Calculated properties

With DFT-PBEsol, we obtain for Cu3Ge (space group P-6m2) an electronic DOS in a window of about ±0.2 eV centered on the Fermi energy of 0.312 states/eV per atom.
With DFT-PBE, we obtain for Nb2TiN3 (space group P2/m) an average Nb-site bond length (6 nearest neighbors) of 2.199 Å.